tetragonal Al2CS in P-4m2, No. 115, zinc substitutional on aluminum, 1 in 16
functional: PBEsol+D3(BJ)
calculated widest gap in the density of states around EF: 0.315 eV
calculated ε(lowest unoccupied) − ε(highest occupied): 0.000 eV

Mg2SnZnO4 in Pmm2, Au substituting for Zn, 1 in 4
functional: HSE06+D3(BJ)
calculated widest gap in the density of states around EF: 0.651 eV
calculated ε(lowest unoccupied) − ε(highest occupied): 0.441 eV
net μ_spin per cell: 1 μB
maximum spin magnetic moment on a single atom: 0.128 μB